Formula; Symmetry; Case; observed; Theory; Remark; Result
Cu2CeGe2; I4/mmm, no. 139; -; -; DFT-PBE; -; "ρ_calc 7.74 g/cm3; formation energy ΔE_cp relative to the most competing phases -70 meV per atom; cohesive energy per atom 4.28 eV/atom; N(E_F) 1.15 per eV per atom"
V2NaO4; Ama2, no. 40; -; -; r²SCAN+U; -; "maximum atomic magnetic moment μ_max 1.12 Bohr magnetons; volume magnetization μ_0M 0.00 T; energy of the lowest non-ferromagnetic order relative to the ferromagnetic state -37 meV per magnetic atom"
Cu4B12S7; F4132, no. 210; -; -; r²SCANh; -; cell volume per atom 12.8 Å³/atom
Hf2CaSrO6; Imm2, no. 44; -; -; r²SCAN0; -; cell volume per atom 13.1 Å³/atom
Cs2CaMgF6; Fm-3m; -; -; DFT-r2SCAN; -; r2SCAN electronic dielectric constant 2.35
actinium oxyfluoride; P4/nmm, no. 129; -; -; DFT-HSE06; -; calculated energy band gap 5.52 eV
LiOH; Ama2; -; LiOH (P4/nmm): density = 1.5 g/cm³ (298 K); r²SCAN+D4; -; "ρ_calc 1.75 g/cm3; formation energy ΔE_cp relative to the most competing phases -74 meV per atom"
LiHfAs2; R-3m; no spin; -; DFT-r2SCAN; -; "ρ_calc 6.86 g/cm3; cohesive energy per atom 4.22 eV/atom; N(E_F) 0.44 per eV per atom"
CuPdMg; Pnma, no. 62; -; -; DFT-r2SCAN; -; relative mass taken up as O2 in the first step 4.1 %
PbHgBa; P3m1, no. 156; -; -; DFT-r2SCAN; -; bulk modulus K 30 GPa
IrMnSrO6; P-31c, no. 163; -; -; DFT-r2SCAN; -; cell volume per atom 13.3 Å³/atom
ZrPdF6; R-3, no. 148; -; -; DFT-PBE; -; cell volume per atom 18.0 Å³/atom
As2TeSe2; R3m, no. 160; -; -; r²SCAN+rVV10; -; formation energy ΔE_cp relative to the most competing phases 21 meV per atom
Ni2Cu3SbO6; C2/m, no. 12; -; -; DFT-r2SCAN; -; net magnetic moment μ 0.00 μB per atom
KCuTe2; Cccm; -; -; DFT-r2SCAN; -; net magnetic moment μ 0.00 μB per atom
LuZrHgGa2; Pmc21; -; -; DFT-PBE; -; cell volume per atom 20.4 Å³/atom
gold(I) iodide; Pmma, no. 51; spin polarization neglected; AuI (P42/ncm): formation enthalpy = 0 eV/atom (298 K); r²SCAN+rVV10; -; heat of formation 0.10 eV/atom
Li3K4As7Te7O42; P312, no. 149; -; -; r²SCAN+rVV10; -; calculated E_g (direct) 3.74 eV
WRu2Si; Fm-3m, no. 225; spin polarization neglected; -; DFT-r2SCAN; -; heat of formation -0.01 eV/atom
CoBeAl; I4mm; -; -; DFT-r2SCAN; -; cell volume per atom 10.4 Å³/atom
FeLaI5Br; P1, no. 1; -; -; r²SCAN+rVV10; -; cell volume per atom 39.3 Å³/atom
Na6PdI8; Fm-3m; -; -; r²SCAN+rVV10; -; calculated energy band gap 0.70 eV
AgYS2; Fd-3m; -; -; DFT-HSE06; -; calculated E_g (direct) 3.32 eV
RhThAs; F-43m, no. 216; -; -; r²SCAN+rVV10; -; heat of formation -1.17 eV/atom
Bi2Ge2Se5; P-3m1, no. 164; -; -; DFT-HSE06; -; calculated energy band gap 0.79 eV
AcLaCl6; Pmma, no. 51; -; -; r²SCAN+rVV10; -; heat of formation -2.88 eV/atom
SbAsTeSe2; R3m, no. 160; -; -; HSE06+D3; -; calculated energy band gap 0.20 eV
Cr2Mn2NiSe6; R-3, no. 148; -; -; DFT-r2SCAN; -; net magnetic moment μ 1.27 μB per atom
Mo3O8; Cmmm, no. 65; -; -; r²SCAN+U; the magnetic order is undecided; "maximum atomic magnetic moment μ_max 0.56 Bohr magnetons; volume magnetization μ_0M 0.06 T; absolute spin polarisation at the Fermi level 8 %; energy of the lowest non-ferromagnetic order relative to the ferromagnetic state 29 meV per magnetic atom"
Au4PtMg; Amm2, no. 38; -; -; DFT-r2SCAN; -; "shear modulus of elasticity 45 GPa; Young's modulus E 123 GPa"
AuPtLaSi2; I4mm, no. 107; -; -; DFT-r2SCAN; -; net magnetic moment μ 0.00 μB per atom
ThBr2F2; Cmcm; -; -; r²SCAN+rVV10; -; heat of formation -3.21 eV/atom